Simulation summary

According to optB88-vdW//r2SCAN+rVV10, tetrakis(ethylmethylamido)hafnium adsorbed on amorphous SiO2 with 4.1 OH per nm² (1.45 nm² cell) (remark: not checked against measurements; one patch of a glass that a learned potential made; the slab has a lower form) has an energy of molecular adsorption, with negative values meaning bound of -1.68 eV.